Within r²SCAN0, akimotoite (MgSiO3) (R-3) is found to have a calculated bandgap energy of 9.76 eV. As measured, MgSiO3 (enstatite, Pbca) has a band gap of 8.8 eV (300 K, normal-incidence specular reflectance).
Within r²SCAN, FeH5Na2 (Cm, No. 8) is found to have a calculated bandgap energy of 0.87 eV.
B4NpV (Cmmm, No. 65) was studied in r²SCAN, where its calculated bandgap energy equals 0.00 eV.
AgMgY (P-62m, No. 189) was studied in r²SCAN, where its calculated bandgap energy equals 0.00 eV.
Within r²SCAN+U, Mn2O6RuTi (R3, No. 146) is found to have a calculated bandgap energy of 0.00 eV.
BiPoS2Sb (P21/c, No. 14) was studied in HSE06, where its calculated bandgap energy equals 1.32 eV.
TlReO4 (I41/amd) was studied in HSE06, where its calculated bandgap energy equals 4.30 eV.
Bi4Li6Mg3 (R3m, No. 160) was studied in HSE06, where its calculated bandgap energy equals 0.55 eV.
Within PBE, CrGd2S4 (I-42d, No. 122) is found to have a calculated bandgap energy of 0.30 eV.
Within HSE06, Bi2O2S (Pnnm) is found to have a calculated bandgap energy of 1.53 eV.
Within HSE06, Ru2SiZr (Fm-3m, No. 225) is found to have a calculated bandgap energy of 0.94 eV.
Eu2PdSi3 (P6/mmm, No. 191) was studied in r²SCAN, where its calculated bandgap energy equals 0.00 eV.
BaGaLiPt3 (Amm2, No. 38) was studied in r²SCAN, where its calculated bandgap energy equals 0.00 eV.
CsScSe2 (P63/mmc, No. 194) was studied in r²SCANh, where its calculated bandgap energy equals 2.31 eV.
Li2AuCl (R-3m) was studied in HSE06, where its calculated bandgap energy equals 0.78 eV.
Within r²SCAN, MnO6ReSr2 (C2/m, No. 12) is found to have a calculated bandgap energy of 0.00 eV.